Computed values

formula; symmetry; system; method; remark; result
tetragonal AgLi₂PSe₄; No. 121; -; vdW-DF3-opt1; -; orientationally averaged effective hole mass (harmonic average) 0.947 m_0
cubic Ne; No. 229; -; r2SCAN+D3(BJ); doubtful: two programs disagree under rVV10; orientationally averaged effective hole mass (harmonic average) 5.629 m_0
monoclinic AlCl₄Hg₂Tl; No. 8; -; LMBJ; -; orientationally averaged effective hole mass (harmonic average) 0.212 m_0
cubic Cl₆CsKNaY; No. 216; -; optB88-vdW; doubtful; orientationally averaged effective hole mass (harmonic average) 1.764 m_0
trigonal Cd₂Mg₆S₅Te₃; No. 156; -; r²SCAN; -; orientationally averaged effective hole mass (harmonic average) 0.384 m_0
tetragonal Br₂HK; No. 140; strained +4.5% in shear between [001] and [100]; BEEF-vdW; -; "orientationally averaged effective hole mass (harmonic average) 1.274 m_0; energy difference ΔE with respect to the unstrained lattice 0.864 meV/atom; shear stress 0.204 GPa"
hexagonal Bi₂O₉Si₃; No. 176; -0.75% (10-10) biaxial strain; GGA-PBEsol; -; "orientationally averaged effective hole mass (harmonic average) 1.829 m_0; energy difference ΔE with respect to the unstrained lattice 0.881 meV/atom; mean biaxial stress (tension positive) -1.015 GPa"
cubic CuF₄Sc; No. 215; under 4 GPa pressure; GGA-PBEsol; doubtful; orientationally averaged effective hole mass (harmonic average) 7.905 m_0
monoclinic MgO₁₆P₄Sn₂Zn; No. 12; +1.5% (001) biaxial strain; GGA-PBEsol; -; "orientationally averaged effective hole mass (harmonic average) 2.053 m_0; energy difference ΔE with respect to the unstrained lattice 3.777 meV/atom; mean biaxial stress (tension positive) 3.837 GPa"
orthorhombic C₂N₂Te₃; No. 62; -; rev-vdW-DF2; doubtful; orientationally averaged effective hole mass (harmonic average) 0.818 m_0
C7H5BrSe2; P21; -; r²SCAN; -; orientationally averaged effective hole mass (harmonic average) 1.867 m_0
orthorhombic BrCs₂F₃Pd; No. 38; -; r²SCAN; doubtful; orientationally averaged effective hole mass (harmonic average) 3.751 m_0
cubic Kr; No. 225; under 6 GPa pressure; rVV10; doubtful; orientationally averaged effective hole mass (harmonic average) 0.962 m_0
trigonal AgLuMo₂O₈; No. 164; under 20 GPa pressure; GGA-PBEsol; -; orientationally averaged effective hole mass (harmonic average) 2.410 m_0
Ta2O5; P-1; on the lattice of V2O5; rVV10; doubtful; orientationally averaged effective hole mass (harmonic average) 1.784 m_0
P4SO6; P21/c; -; r2SCAN+D3(BJ); -; orientationally averaged effective hole mass (harmonic average) 1.037 m_0